HSE06-D3(BJ)//r²SCAN+rVV10 with a ωB97M-V cluster correction gives the etch step (*O)SiF3 + HF(g) + MeOH(g) → *OH + CH3OH(g) + SiF4(g) (HF breaking the last Si-O back bond, with MeOH as the proton's relay; once the site has reacted with 2 HF) on amorphous SiO2 with a surface OH concentration of 4.1 × 10¹⁴ cm⁻² (initial d(Si-F) = 1.56, 1.57, 1.57 Å and d(Si-O) = 1.60 Å at the reacting Si, 1.60 Å bond broken, cell area 1.45 nm²) (remark: not checked against measurements; a better way to the gas may need less; one patch of a glass that a learned potential made; one site of one small amorphous model; the surface is metastable, as it has a lower form) a ΔE for desorbing both volatile reaction products of 1.03 eV.